Calculated properties

Formula	Symmetry	Theory	Sizes of the largest moments within atomic spheres (Cu) [μB]
Ra₂La₄CuPtO₁₀	Cmmm	hybrid DFT (HSE06)	0.68